GeSc4STe6 (P-3m1)
functional: r2SCAN+rVV10
remark: doubtful: two programs disagree under rev-vdW-DF2
lattice constant c: 23.49 Å

VMoNi$_8$ (No. 83), uniaxially strained by +1.6% along [100]
functional: r2SCAN
lattice constant c: 3.462 Å
density: 9.220 g/cm³
mean distance to the nearest neighbour: 2.468 Å
shortest distance from Ni to its first shell of neighbours: 2.455 Å
longest distance from Ni to its first shell of neighbours: 2.573 Å
mean transverse strain: -0.581 %